DFT results

We ran r²SCAN+rVV10 on orthorhombic Rb2CuVS4 (Fddd) and found that its rms vibrational amplitude of Rb in the a direction at 298 K is 0.152 Å, its rms vibrational amplitude of Rb in the b direction at 298 K is 0.149 Å, its root-mean-square displacement of rubidium along the c axis at 298 K is 0.147 Å, its rms vibrational amplitude of Cu in the a direction at 298 K is 0.097 Å, its rms vibrational amplitude of Cu in the b direction at 298 K is 0.140 Å and its root-mean-square displacement of copper along the c axis at 298 K is 0.153 Å.